AlBNAs [P-6m2] was studied in PBE+D3(BJ) (remark: doubtful), where its stiffness matrix element C44 equals 10.78 GPa and its Poisson's ratio (Voigt–Reuss–Hill average) equals 0.247.
CrVSb2 [P-3m1] was studied in PET-OMat-S (machine-learned potential), where its stiffness matrix element C44 equals 80.67 GPa, its Poisson's ratio (Voigt–Reuss–Hill average) equals 0.272, its polycrystalline longitudinal sound velocity equals 4.029 km/s, its transverse wave speed cT in a polycrystalline solid equals 2.253 km/s and its elastic Debye temperature θD equals 271.1 K.
Within PET-OMAD-S (machine-learned potential), MgZr2N3I [P4/mmm] is found to have a stiffness matrix element C44 of 26.93 GPa, a Poisson's ratio (Voigt–Reuss–Hill average) of 0.271, a polycrystalline longitudinal sound velocity of 5.657 km/s, a transverse wave speed cT in a polycrystalline solid of 3.172 km/s and an elastic Debye temperature θD of 425.2 K.
AuGaTe2 [R-3m] was studied in PET-OMAD-S (machine-learned potential), where its stiffness matrix element C44 equals 45.94 GPa, its Poisson's ratio (Voigt–Reuss–Hill average) equals 0.333, its polycrystalline longitudinal sound velocity equals 3.525 km/s, its transverse wave speed cT in a polycrystalline solid equals 1.764 km/s and its elastic Debye temperature θD equals 205.4 K.